Computed values

- structural model 3 of SiO2 on (001)-oriented Si, Si atom (bonded to 1 H at 1.47 Å, 2 O at 1.62 to 1.76 Å and 1 Si at 2.31 Å; bonded to the added H; 0.2 Å into the Si from the interface) at interstitial H (charge +1; 0.5 Å into the amorphous SiO2 from the interface) in a stack: PBEsol ΔSCF on HSE06 geometries (remark: atoms' shifts narrowly missed their lab check; one small model of the interface; includes a wider rearrangement of the stack; the frozen core made Si's shifts 12% too large in test molecules) core-level Si 2p binding-energy shift (relative to the mean line inside the Si without the defect) 2.49 eV, initial-state part of the Si 2p shift (relative to the mean line inside the Si without the defect) 1.48 eV, final-state (screening) part of the Si 2p shift (relative to the mean line inside the Si without the defect) 1.01 eV
- elemental silicon-I, gallium-lithium pair (Ga_Si–Li_i), charge 0, atom: Si with 3 Si at 2.35 to 2.38 Å, 1 Ga at 2.43 Å and 1 Li at 2.70 Å, 2.4 Å from the defect: HSE06 ΔSCF on r2SCAN geometries (remark: such values missed their lab check; one k-point can split like atoms by about 0.3 eV; the frozen core may make Si's shifts 10 to 20% too large) core-level Si 2p binding-energy shift (relative to the perfect crystal) -0.28 eV
- nitrided SiO2 film on the polar 4H-SiC surfaces, Si atom (bonded to 3 O at 1.64 to 1.65 Å and 1 Si at 2.53 Å; 1.3 Å from the defect's centre; 5.8 Å into the amorphous SiO2 from the interface at the C face (000-1) of 4H-SiC) at an O vacancy (charge 0; 5.4 Å into the amorphous SiO2 from the interface at the Si face (0001) of 4H-SiC) in a stack: PBEsol ΔSCF on HSE06 geometries (remark: atoms' shifts narrowly missed their lab check; one small model of the interface; the frozen core made Si's shifts 12% too large in test molecules; includes this model's interface dipole) core-level Si 2p binding-energy shift (relative to the mean line inside the 4H-SiC without the defect) 1.97 eV, initial-state part of the Si 2p shift (relative to the mean line inside the 4H-SiC without the defect) 0.92 eV, final-state (screening) part of the Si 2p shift (relative to the mean line inside the 4H-SiC without the defect) 1.05 eV